| Compound | Space group | Functional | Remark | Result |
|---|---|---|---|---|
| lanthanum sulfide (La2S3) | R-3c | PET-MAD-S 1.6 (machine-learned potential) | - | shear modulus (Hill average) 18.28 GPa; Young's modulus (Hill average) 49.26 GPa; elastic constant C11 89.66 GPa; elastic constant C12 52.52 GPa; elastic constant C13 39.74 GPa; elastic constant C33 59.39 GPa |
| chalcopyrite ZnSiSb2 | - | PET-OMAD-S (machine-learned potential) | - | shear modulus (Hill average) 30.47 GPa; Young's modulus (Hill average) 76.41 GPa; elastic constant C11 79.24 GPa; elastic constant C12 37.82 GPa; elastic constant C13 38.38 GPa; elastic constant C33 78.16 GPa |
| Sc4Pd5Ag | P4/mmm | PET-OMat-S (machine-learned potential) | - | shear modulus (Hill average) 32.47 GPa; Young's modulus (Hill average) 88.72 GPa; elastic constant C11 136.0 GPa; elastic constant C12 106.8 GPa; elastic constant C13 96.27 GPa; elastic constant C33 127.5 GPa |
| gallium telluride (Ga2Te5) | I4/m | DFT-HSE06 | - | shear modulus (Hill average) 16.55 GPa; Young's modulus (Hill average) 36.76 GPa; elastic constant C11 38.43 GPa; elastic constant C12 -6.59 GPa; elastic constant C13 6.73 GPa; elastic constant C33 61.24 GPa |
| Sn3SiO8 | Immm | rigid-ion Morse (force field) | - | shear modulus (Hill average) 114.5 GPa; Young's modulus (Hill average) 294.0 GPa; highest zone-centre vibration of the computed cell 931.8 cm⁻¹; energy of mixing from SiO2 and SnO2 in the P42/mnm structure 75.82 meV/atom; Poisson's ratio (Hill average) 0.283; longitudinal speed of sound in a polycrystal 7.688 km/s |
| Al2PBi | I-42d | DFT-HSE06 | - | shear modulus (Hill average) 37.51 GPa; Young's modulus (Hill average) 94.43 GPa; elastic constant C11 100.4 GPa; elastic constant C12 46.49 GPa; elastic constant C13 48.93 GPa; elastic constant C33 97.86 GPa |
| Ti8Si2C3N3 | P-3m1 | MACE-MPA-0 (machine-learned potential) | - | shear modulus (Hill average) 148.0 GPa; Young's modulus (Hill average) 360.3 GPa; elastic constant C11 409.4 GPa; elastic constant C12 119.5 GPa; elastic constant C13 123.6 GPa; elastic constant C33 362.6 GPa |
| Fe-Co-Ni compound FeCo5Ni12 | Cmmm | MEAM (force field) | - | shear modulus (Hill average) 91.21 GPa; Young's modulus (Hill average) 237.3 GPa; Poisson's ratio (Hill average) 0.301; longitudinal speed of sound in a polycrystal 6.027 km/s; transverse speed of sound in a polycrystal 3.216 km/s; elastic Debye temperature 480.4 K |
| W-Mo compound W5Mo7 | C2/m | MACE-MPA-0 (machine-learned potential) | - | shear modulus (Hill average) 131.1 GPa; Young's modulus (Hill average) 347.8 GPa; Poisson's ratio (Hill average) 0.327; longitudinal speed of sound in a polycrystal 6.047 km/s; transverse speed of sound in a polycrystal 3.069 km/s; elastic Debye temperature 408.0 K |
| Sc8As4S3 | C2/m | MACE-MPA-0 (machine-learned potential) | - | shear modulus (Hill average) 53.22 GPa; Young's modulus (Hill average) 130.4 GPa; Poisson's ratio (Hill average) 0.225 |
| Ru-Cu-Ni-Al compound Ru3CuNiAl5 | Pm | PET-OMat-S (machine-learned potential) | - | shear modulus (Hill average) 96.25 GPa; Young's modulus (Hill average) 242.7 GPa; highest zone-centre vibration of the computed cell 415.9 cm⁻¹; energy of mixing from Ru3Ni2Al5 and Ru3Cu2Al5 in the P2/m structure -2.557 meV/atom; Poisson's ratio (Hill average) 0.261; longitudinal speed of sound in a polycrystal 6.495 km/s |
| barium strontium palladium telluride (BaSr3Pd4Te4) | C2 | MACE-MPA-0 (machine-learned potential) | - | shear modulus (Hill average) 19.66 GPa; Young's modulus (Hill average) 51.76 GPa; highest zone-centre vibration of the computed cell 159.6 cm⁻¹; energy of mixing from BaPdTe and SrPdTe in the I41md structure 5.040 meV/atom; Poisson's ratio (Hill average) 0.316; longitudinal speed of sound in a polycrystal 3.379 km/s |
| tin sulfide (Sn5S6) | C2/m | DFT-PBEsol | - | shear modulus (Hill average) 12.72 GPa; Young's modulus (Hill average) 32.33 GPa; Poisson's ratio (Hill average) 0.271; longitudinal speed of sound in a polycrystal 2.911 km/s; transverse speed of sound in a polycrystal 1.631 km/s; elastic Debye temperature 185.3 K |
| In8Ga4Sb5P7 | C2 | PET-OMAD-S (machine-learned potential) | - | shear modulus (Hill average) 25.76 GPa; Young's modulus (Hill average) 66.92 GPa; highest zone-centre vibration of the computed cell 325.5 cm⁻¹; energy of mixing from In2GaP3 and In2GaSb3 in the P-4m2 structure 39.43 meV/atom; Poisson's ratio (Hill average) 0.299; Vickers hardness (empirical estimate) 3.889 GPa |
| Ca3Nb3Ir6AlZn2 | F222 | MACE-MPA-0 (machine-learned potential) | - | shear modulus (Hill average) 31.90 GPa; Young's modulus (Hill average) 86.87 GPa; highest zone-centre vibration of the computed cell 276.3 cm⁻¹; energy of mixing from CaNbIr2Al and CaNbIr2Zn in the I-4m2 structure -2.315 meV/atom; Poisson's ratio (Hill average) 0.362; longitudinal speed of sound in a polycrystal 3.889 km/s |
| Ba2Co5Ge4 | C2/m | PET-OMat-S (machine-learned potential) | - | shear modulus (Hill average) 32.56 GPa; Young's modulus (Hill average) 84.48 GPa; Poisson's ratio (Hill average) 0.297; longitudinal speed of sound in a polycrystal 4.094 km/s; transverse speed of sound in a polycrystal 2.199 km/s; elastic Debye temperature 272.6 K |
| Mn3SnC | Cmcm | SevenNet-l3i5 (machine-learned potential) | - | shear modulus (Hill average) 60.79 GPa; Young's modulus (Hill average) 161.9 GPa; highest zone-centre vibration of the computed cell 650.0 cm⁻¹; Poisson's ratio (Hill average) 0.332; longitudinal speed of sound in a polycrystal 5.534 km/s; transverse speed of sound in a polycrystal 2.775 km/s |
| indium tin bismuth antimonide (In4Sn4Bi3Sb) | P-43m | PET-OMat-S (machine-learned potential) | - | shear modulus (Hill average) 9.06 GPa; Young's modulus (Hill average) 24.99 GPa; highest zone-centre vibration of the computed cell 114.9 cm⁻¹; energy of mixing from InSnBi and InSnSb in the F-43m structure 4.516 meV/atom; Poisson's ratio (Hill average) 0.379; longitudinal speed of sound in a polycrystal 2.625 km/s |
| Al2NP | Cm | DFT-PBEsol | - | shear modulus (Hill average) 66.30 GPa; Young's modulus (Hill average) 169.1 GPa; Poisson's ratio (Hill average) 0.276; Vickers hardness (empirical estimate) 10.01 GPa; longitudinal speed of sound in a polycrystal 8.742 km/s; transverse speed of sound in a polycrystal 4.866 km/s |
| Sb4STe5 | C2/m | rVV10 | - | shear modulus (Hill average) 20.28 GPa; Young's modulus (Hill average) 51.05 GPa; Poisson's ratio (Hill average) 0.259 |
| Cu-Pd-Sn compound Cu5Pd3Sn3 | Cm | PET-OMat-S (machine-learned potential) | - | shear modulus (Hill average) 25.52 GPa; Young's modulus (Hill average) 71.25 GPa; highest zone-centre vibration of the computed cell 186.4 cm⁻¹; Poisson's ratio (Hill average) 0.396; longitudinal speed of sound in a polycrystal 3.918 km/s; transverse speed of sound in a polycrystal 1.627 km/s |
| Y8Si3Ge5O28 | P1 | DFT-HSE06 | - | shear modulus (Hill average) 65.01 GPa; Young's modulus (Hill average) 170.2 GPa; energy of mixing from Y2Ge2O7 and Y2Si2O7 in the P43212 structure 1.747 meV/atom; Poisson's ratio (Hill average) 0.309; longitudinal speed of sound in a polycrystal 7.031 km/s; transverse speed of sound in a polycrystal 3.693 km/s |
| MnFe2Ni2 | P4/mmm | MACE-MPA-0 (machine-learned potential) | doubtful: it relaxed to a cell whose proportions differ from the given one's by over 8% | shear modulus (Hill average) 89.11 GPa; Young's modulus (Hill average) 223.8 GPa; elastic constant C11 284.4 GPa; elastic constant C12 40.96 GPa; elastic constant C13 114.0 GPa; elastic constant C33 277.9 GPa |
| Sr-Au-Ga compound Sr3Au2Ga4 | C2/m | MACE-MPA-0 (machine-learned potential) | - | shear modulus (Hill average) 22.77 GPa; Young's modulus (Hill average) 57.31 GPa; Poisson's ratio (Hill average) 0.258; longitudinal speed of sound in a polycrystal 3.177 km/s; transverse speed of sound in a polycrystal 1.814 km/s; elastic Debye temperature 205.4 K |
| CoAsO4 | C2/m | rVV10 | - | shear modulus (Hill average) 52.88 GPa; Young's modulus (Hill average) 129.9 GPa; Poisson's ratio (Hill average) 0.228 |
| Ta-V-Cr-Co compound TaVCrCo | I4/mmm | PET-OMat-S (machine-learned potential) | - | shear modulus (Hill average) 65.37 GPa; Young's modulus (Hill average) 177.2 GPa; highest zone-centre vibration of the computed cell 297.0 cm⁻¹; energy of mixing from Ta2CrCo and V2CrCo in the P4/mmm structure 34.56 meV/atom; Poisson's ratio (Hill average) 0.356; longitudinal speed of sound in a polycrystal 5.250 km/s |
| CaCo2Si2N | I4/mmm | PET-OMat-S (machine-learned potential) | - | shear modulus (Hill average) 65.89 GPa; Young's modulus (Hill average) 171.4 GPa; elastic constant C11 190.0 GPa; elastic constant C12 99.80 GPa; elastic constant C13 105.9 GPa; elastic constant C33 322.3 GPa |
| Ti3Mo2Si3C8 | P3m1 | PET-OMAD-S (machine-learned potential) | - | shear modulus (Hill average) 65.65 GPa; Young's modulus (Hill average) 176.5 GPa; elastic constant C11 300.1 GPa; elastic constant C12 124.2 GPa; elastic constant C13 122.8 GPa; elastic constant C33 367.0 GPa |
| Ga2Al3As2Sb3 | R3m | PET-OMAD-S+D3(BJ) (machine-learned potential) | - | shear modulus (Hill average) 28.53 GPa; Young's modulus (Hill average) 73.71 GPa; elastic constant C11 100.1 GPa; elastic constant C12 38.79 GPa; elastic constant C13 34.96 GPa; elastic constant C33 114.1 GPa |
| Ba4Pd8As4Bi3Sb | Amm2 | PET-OMat-S (machine-learned potential) | - | shear modulus (Hill average) 29.45 GPa; Young's modulus (Hill average) 76.36 GPa; highest zone-centre vibration of the computed cell 193.4 cm⁻¹; energy of mixing from BaPd2AsSb and BaPd2AsBi in the I4/mmm structure 0.622 meV/atom; Poisson's ratio (Hill average) 0.296; longitudinal speed of sound in a polycrystal 3.492 km/s |
| Au-Cu-Sn compound AuCu2Sn3 | R-3 | PET-OMat-S (machine-learned potential) | - | shear modulus (Hill average) 30.89 GPa; Young's modulus (Hill average) 81.92 GPa; elastic constant C11 117.2 GPa; elastic constant C12 62.48 GPa; elastic constant C13 55.11 GPa; elastic constant C33 126.1 GPa |
| InAl2P2As | Cm | PET-OMat-S (machine-learned potential) | - | shear modulus (Hill average) 38.67 GPa; Young's modulus (Hill average) 97.84 GPa; Poisson's ratio (Hill average) 0.265; Vickers hardness (empirical estimate) 5.839 GPa; longitudinal speed of sound in a polycrystal 5.785 km/s; transverse speed of sound in a polycrystal 3.270 km/s |